Computed values

## Na3O9Ti4 in C2/m
r2SCAN results
E_form: -2.86 eV/atom

## CdGd2Ge2 in P4/mbm
r2SCAN results
E_form: -0.78 eV/atom

## Ga3K2Te4 in C2/m
r2SCAN+rVV10 results
E_form: -0.72 eV/atom

## beryllium silicon nitride in P4_12_12
r2SCAN results
E_form: -1.37 eV/atom

## HgLi2O2 in I4/mmm
r2SCAN results
E_form: -1.36 eV/atom

## Fe3O8V2 in P1
r2SCAN+U results
E_form: -1.98 eV/atom

## CsRbHfF6 in Cc
r2SCAN results
E_form: -3.68 eV/atom

## NaTe3 in P-3c1
r2SCAN+rVV10 results
E_form: -0.47 eV/atom
lab value: formation enthalpy = -210.6 kJ/mol

## Ga3NiS6 in P1
r2SCAN results
E_form: -0.61 eV/atom

## Sb2SrZn2 in P-3m1
r2SCAN+rVV10 results
E_form: -0.59 eV/atom

## Mg2Ta2Os3Pt in P42/mcm
PBE results
E_form: -0.37 eV/atom

## Mg2O12Zr5 in P1
r2SCAN results
E_form: -3.55 eV/atom

## Cl2F2Ru in Pbam
r2SCAN+rVV10 results
E_form: -1.41 eV/atom

## Ba4Co4O11 in R-3m
r2SCAN+U results
E_form: -1.94 eV/atom

## AgMoF6 in P-1
r2SCAN+U results
E_form: -2.31 eV/atom

## Rb2NaAlSb2 in Ibam
PBE results
E_form: -0.47 eV/atom

## Cl6Sn2Sr in Amm2
r2SCAN+rVV10 results
E_form: -1.78 eV/atom

## Ba2CrRuO6 in P-6m2
r2SCAN+U results
E_form: -2.44 eV/atom

## C2CoSc in P4/nmm
r2SCAN results
E_form: -0.35 eV/atom

## AuGdSn in F-43m
r2SCAN results
E_form: -0.91 eV/atom

## LuHfNbO6 in Cc
HSE06 results
E_form: -3.33 eV/atom

## AgPbTe2Tl in R-3m
r2SCAN+rVV10 results
E_form: -0.30 eV/atom

## Ba3In2P4 in C2/c
r2SCAN+rVV10 results
E_form: -1.03 eV/atom

## BiO6Sr2Ta in I4/m
r2SCAN results
E_form: -2.73 eV/atom

## CrF6KPd in P4_2/mmc
r2SCAN+U results
E_form: -2.52 eV/atom

## NaFeS2 in I-42d
PBE results
E_form: -0.71 eV/atom

## Lu3AuO4 in Cmcm
r2SCAN results
E_form: -3.21 eV/atom

## bismuth indate in Pnma
HSE06+D3 results
E_form: -1.41 eV/atom

## CaHgZn in P6_3/mmc
r2SCAN results
E_form: -0.44 eV/atom

## CuGeMn in Cmcm
r2SCAN results
E_form: -0.06 eV/atom

## Mg3S2Te in Cmc2_1
r2SCAN results
E_form: -1.44 eV/atom

## Ta3Si in I-4, no spin
PBE results
E_form: -0.42 eV/atom
lab value: Ta3Si (P42/n): formation enthalpy = -37 kcal/mol, or -0.401 eV/atom (298 K)